{"formula": "MoSi2", "sg": "I4/mmm", "case": "brittle cleavage along a (001) sheet of Mn solutes occupying Mo lattice sites, C11b structure, 2.44 Mn per nm² or 1 per 4 primitive cells of the plane, neutral cell, cut between atomic planes 1.33 Å apart, with Si outermost on both sides", "xc": "r2SCAN meta-GGA", "unrelaxed E_sep (opening δ = 2.2 Å) [J/m²]": 4.467, "unrelaxed W_sep at large separation [J/m²]": 4.824}
{"formula": "gaseous Zr(OMe)4(SMe2)", "case": "name: (dimethyl sulfide)tetramethoxozirconium", "xc": "ωB97X-D3(BJ)", "widest angle at zirconium between Zr–O and Zr–S bonds [°]": 177}
{"formula": "substrate-free HfO2 film with a thickness of 6 cation layers, cut parallel to the (010) plane of the polar Pca21 crystal", "case": "polar axis c, 2×1 cell, bare, doped with 1 Al for Hf and 1 interstitial H per 53 Å² cell, dopants in the middle layers", "xc": "r2SCAN on r2SCAN+rVV10 geometries", "remark": "not checked against measurements; its sign can depend on which middle layer the dopants took", "Δ(ΔE_vac) on doping (higher minus lower vacuum-level face of the undoped film) [eV]": -0.55}
{"formula": "monoclinic HfO2", "case": "Si(Hf)–Si(Hf) complex, net spin 1 μB at charge +1 and 0 μB at charge 0", "xc": "DD-r2SCAN", "remark": "from an extrapolated curve; such barriers missed their lab check, and real ones can be far lower", "non-radiative electron-capture barrier by Marcus theory, starting from charge state +1 [eV]": 2.00}
{"formula": "first transition state in the aqueous cleavage of the Si-C bond of Si(CH3)(OH)2-CH3 (a cluster model of a low-k organosilicate) by water", "case": "3 further explicit waters, in pure water, dissociative path; at this point: Si-C breaks and 3 H transfers", "xc": "ωB97M-V/SMD//B3LYP-D4", "Si-C WBO (bond to leaving group)": 0.44, "IAO charge on the central Si atom [e]": 1.73, "IAO atomic charge on the departing C atom [e]": -0.92}
{"formula": "clean Si0.5Ge0.5(100) p(2x2) slab with tilted dimers", "case": "one impact of a neutral 50 eV Ar atom, incident along the normal, aimed at a point 0.1 Å from the highest Si atom, on a line that passes 0.10 Å from Si 0.9 Å below the top and 1.97 Å from Ge 3.1 Å below the top, slab at 0 K, depths below the host's highest atom, negative above it", "xc": "r2SCAN molecular dynamics", "remark": "the slab is thin for this impact; one trajectory, not a mean", "instantaneous penetration depth of the projectile at 0.8 fs [angstrom]": -3.02, "instantaneous penetration depth of the projectile at 5 fs [angstrom]": -2.37, "instantaneous penetration depth of the projectile at 9.2 fs [angstrom]": -1.72, "instantaneous penetration depth of the projectile at 13.4 fs [angstrom]": -1.07, "instantaneous penetration depth of the projectile at 17.9 fs [angstrom]": -0.43, "instantaneous penetration depth of the projectile at 20.1 fs [angstrom]": -0.21}
{"formula": "gaseous Cr(CO)5(N2)⁺", "case": "doublet, cation of: pentacarbonyl(dinitrogen)chromium", "xc": "ωB97X-D3(BJ)", "widest angle at chromium between Cr–C and Cr–N bonds [°]": 180}
{"formula": "H-intercalated hcp Ru(0001) / hcp Ru(0001) junction at 3.5 H atoms per nm²", "case": "listed from the bottom up, close-packed rows parallel", "xc": "RPBE", "remark": "the same calculation in r2SCAN missed its lab check; an idealized interface", "smallest work of separation among the possible fracture planes [J/m²]": 4.31}
{"formula": "corundum (Al2O3)", "case": "C(O)–Ca(Al) complex, charge 0, spin 1/2, about C1 symmetry, nucleus: O with 3 Al at 1.82 to 2.07 Å, 2.38 Å from the atom with the most spin", "xc": "r2SCAN on HSE06 geometries", "remark": "this charge is never the stable one; in a test radical the isotropic part was over 25% off the all-electron value", "a_iso(¹⁷O) [MHz]": -82.9, "anisotropic ¹⁷O hyperfine coupling constant b (A∥ = a + 2b) [MHz]": -19.7}
{"formula": "amorphous In-Ga-Zn oxide (In:Ga:Zn = 2:1:3)", "case": "O atom (bonded to 2 Ga and 1 Zn at 1.82 to 2.00 Å), defect-free, quenched sample 5", "xc": "r2SCAN meta-GGA", "remark": "such values missed their lab check; a learned potential made the glass", "¹⁷O QCC (C_Q) [MHz]": 4.28, "asymmetry ηQ of the quadrupole coupling tensor": 0.30}
{"formula": "amorphous In-Ga-Zn-O (In:Ga:Zn = 1:4:1)", "case": "Ga atom (neighbours O at 1.82, 1.82, 1.88 and 1.91 Å; nearest metal Ga at 2.83 Å; 2.61 Å from the defect) at interstitial H (charge +1; as a hydroxyl; nearest metals Zn at 2.4 Å, Ga at 2.6 Å, In at 2.7 Å, Ga at 2.9 Å and Ga at 3.3 Å)", "xc": "HSE06 on r2SCAN geometries", "remark": "such values missed their lab check; a learned potential made the glass", "quadrupole interaction constant C_Q of the ⁷¹Ga nucleus [MHz]": -22.5, "asymmetry ηQ of the quadrupole coupling tensor": 0.55}
{"formula": "bare (111)-oriented Ir", "case": "band of the symmetric C-H stretch of CH3 bonded to N (5 modes per cell) at the reacting site after the step Hf(NMe2)4 → Hf(NMe2)3* + NMe2*, 1.0 nm² cell", "xc": "rev-vdW-DF2", "remark": "the product may have lower forms", "⟨d⟩ of the stretching bonds [angstrom]": 1.111}
{"formula": "forward step Co(CH3CH(CH3)NC(CH2)NCH(CH3)CH3)* → Co* + CH3CH(CH3)NC(CH2)NCH(CH3)CH3* on the mixed Co/Si-terminated CoSi2(110) surface", "xc": "rev-vdW-DF2", "remark": "this method puts whole depositions too far uphill", "energy of reaction with all species adsorbed separately [eV]": -0.47}
{"formula": "amorphous SiO2 on amorphous InGaZnO4", "case": "Si atom (bonded to 3 O at 1.56 to 1.59 Å; 4.1 Å from the defect's centre; 0.6 Å into the amorphous SiO2 from the interface) at an O vacancy with added S (charge +6; 2.8 Å into the amorphous InGaZnO4 from the interface) in a stack", "xc": "HSE06 hybrid DFT", "remark": "one small model of the interface; includes a wider rearrangement of the stack; an unsure alignment; atoms move off their sites; the passivant doesn't stay bonded at the defect", "IAO atomic charge of silicon in the electronic ground state [e]": 1.80}
{"formula": "amorphous Al2O3 on amorphous InGaZnO4", "case": "O atom (bonded to 1 Zn at 1.94 Å and 3 In at 2.13 to 2.21 Å; 3.2 Å from the defect's centre; 3.0 Å into the amorphous InGaZnO4 from the interface) at an O vacancy with added N (charge -1; 0.1 Å into the amorphous InGaZnO4 from the interface) in a stack", "xc": "HSE06 ΔSCF", "remark": "atoms' shifts narrowly missed their lab check; one small model of the interface; includes a wider rearrangement of the stack", "O 1s binding energy shift relative to the average inside the defect-free amorphous InGaZnO4 [eV]": -0.44}
{"formula": "Al2O3-covered 4H-SiC(0001)", "case": "C atom (bonded to 1 F at 1.48 Å and 3 Si at 1.88 to 1.90 Å; bonded to the added F; 1.1 Å into the 4H-SiC from the interface at the C face (000-1) of 4H-SiC) at a C dangling bond (backed by three Si) with added F (charge 0; 0.4 Å into the 4H-SiC from the interface at the C face (000-1) of 4H-SiC) in a stack", "xc": "r2SCAN ΔSCF on HSE06 geometries", "remark": "atoms' shifts narrowly missed their lab check; one small model of the interface; includes a wider rearrangement of the stack", "C 1s CLS vs. the same atom with the defect absent [eV]": 2.19}
{"formula": "HfO4Zr", "sg": "Pc", "case": "point defect N(i), net spin 0 μB at charge +3 and 1 μB at charge +2, in a metastable form at charge +2", "xc": "DD-r2SCAN", "remark": "the carrier changes its orbital on the way; one vibration describes it poorly; from an extrapolated curve; such barriers missed their lab check, and real ones can be far lower", "classical electron trapping barrier from configuration-coordinate potential energy curves, defect charge +3 before capture [eV]": 0.02}
{"formula": "GaN", "case": "Sc(Ga)–V(Ga) complex, charge -2, spin 1/2, about C1 symmetry, nucleus: N with 4 Ga at 1.95 to 1.96 Å, 2.97 Å from the atom with the most spin, the higher in isotropic coupling's size of 2 such", "xc": "HSE06 hybrid DFT", "smallest-magnitude principal value of the ¹⁴N hyperfine tensor [MHz]": 2.87, "¹⁴N principal hyperfine coupling constant (middle by magnitude) [MHz]": 2.88, "principal ¹⁴N hyperfine coupling constant of largest magnitude [MHz]": 8.89, "core-polarization contribution to the ¹⁴N isotropic hyperfine coupling constant [MHz]": -1.87}
{"formula": "gas-phase oxidative addition NbHCp2 + HCl → NbH2Cp2Cl", "xc": "collision theory for hard spheres 5 Å across", "remark": "not checked against measurements; no saddle was found, and the real rate may be far lower; needs a change of spin, so may be far slower; may be far slower at low pressure", "base-10 logarithm of an upper bound to the singlet-path bimolecular rate constant in cm³ molecule⁻¹ s⁻¹ at 100 °C in the high-pressure limit": -9.4, "base-10 logarithm of an upper bound to the singlet-path bimolecular rate constant in cm³ molecule⁻¹ s⁻¹ at 200 °C in the high-pressure limit": -9.4, "base-10 logarithm of an upper bound to the singlet-path bimolecular rate constant in cm³ molecule⁻¹ s⁻¹ at 300 °C in the high-pressure limit": -9.3, "base-10 logarithm of an upper bound to the singlet-path bimolecular rate constant in cm³ molecule⁻¹ s⁻¹ at 400 °C in the high-pressure limit": -9.3}
{"formula": "α-quartz O2Si", "case": "Sn(Si)–Cu(i) complex, charge 0, spin 1/2, about C1 symmetry, nucleus: O with 1 Si at 1.61 Å, 1 Cu at 2.05 Å and 1 Sn at 2.11 Å, 2.11 Å from the atom with the most spin", "xc": "HSE06 hybrid DFT", "remark": "this charge is never the stable one", "oxygen-17 hyperfine interaction tensor eigenvalue closest to zero [MHz]": -110, "intermediate-magnitude principal value of the ¹⁷O hyperfine tensor [MHz]": -111, "largest-magnitude principal value of the ¹⁷O hyperfine tensor [MHz]": -185, "core-polarization contribution to the ¹⁷O isotropic hyperfine coupling constant [MHz]": 18.9}
{"formula": "Ta(110) surface, no adsorbates or surface termination groups", "case": "reaction ZnEt* → Zn* + Et* (further dissociation; following ZnEt2 → ZnEt* + Et*; the grafted Zn is bonded to three Ta of the surface), 1.23 nm² cell", "xc": "transition-state theory on RPBE//r2SCAN+rVV10", "remark": "not checked against measurements", "log10 of the rate constant in s⁻¹ at 100 °C": 1.7, "log10 of the rate constant in s⁻¹ at 200 °C": 3.9, "log10 of the rate constant in s⁻¹ at 300 °C": 5.3, "log10 of the rate constant in s⁻¹ at 400 °C": 6.3}
{"formula": "O2Ru", "sg": "P4_2/mnm", "case": "sulfur trapped by the ruthenium vacancy", "xc": "RPBE on rescaled r2SCAN geometries", "remark": "not checked against measurements; run without spin, though r2SCAN would give the crystal moments", "log10 of the vacancy concentration per host atom required to trap 50% of the S at 100 °C": -50.4, "log10 of the vacancy concentration per host atom required to trap 50% of the S at 400 °C": -28.3, "log10 of the vacancy concentration per host atom required to trap 50% of the S at 800 °C": -18.0}
{"formula": "Si", "case": "Te(Si)–H(i) complex, in its lowest form at each charge", "xc": "HSE06 hybrid DFT", "relaxation volume in charge state +1 with the Fermi level at the valence band maximum [Å3]": 15.7, "relaxation volume for q = +1, EF at the CBM [Å3]": 12.9, "biaxial strain coefficient of the formation energy ((001) plane, tensile strain positive) in charge state +1, Fermi energy at the valence-band maximum [meV/%]": -121, "rate of change of the formation energy with uniaxial-stress tensile strain along [110], q = +1, Fermi energy at the valence band edge, lowest value over orientations [meV/%]": -68, "upper limit over orientations of the formation energy vs. tensile strain slope, uniaxial stress along [110], charge +1, Fermi energy at the valence band edge [meV/%]": -45}
{"formula": "aqueous cleavage of the Ti-N bond of Ti(NH2)3-NHTi(NH2)3 (a cluster model of a nitrogen-rich nitride of Ti) by H2O2 (keeping its O-O bond)", "case": "3 further explicit waters, etchant at 1 mol/L, a path on which the metal first binds the new group", "xc": "LC-ωPBE-D3(BJ)/SMD//B3LYP-D4", "remark": "this method missed its lab check; includes the metal's uptake of water; the metal may hold too few waters; forms with a further bridge, which can be much lower, were left out", "ΔG(isolated reactants → Ti–N cleavage TS4) at 25 °C [kJ/mol]": -466.9}